* Mn2PtS6 (C2/m): HSE06 computed least direct gap 1.21 eV, computed band gap with spin-orbit coupling 1.07 eV